Calculated properties

At the DFT-PBEsol level, the Ti-Co-Zn compound Ti3CoZn2 [P4/mmm] (remark: without LO-TO splitting) shows a top optical phonon of 293 cm⁻¹.

At the DFT-PBEsol level, wolframite-type gallium orthoniobate (remark: without LO-TO splitting) shows a top optical phonon of 806 cm⁻¹.

According to DFT-PBEsol, barium fluosilicate [Fm-3m] (remark: without LO-TO splitting) has a top optical phonon of 688 cm⁻¹.

At the DFT-PBEsol level, the Ba-Pt-Ga compound Ba3Pt7Ga2 [C2/m] (remark: doubtful: it relaxed to a cell whose proportions differ from the given one's by over 8%; without LO-TO splitting) shows a top optical phonon of 252 cm⁻¹.